KAg11V4O16 (Pbca), on the r2SCAN structure / HSE / calculated band gap: 2.08 eV
AuI (P42/ncm) / r²SCAN+D3 / lattice constant a: 4.289 Å / lattice constant c: 14.053 Å [expt.: a = 4.35, c = 13.73 Å (tetragonal, powder)]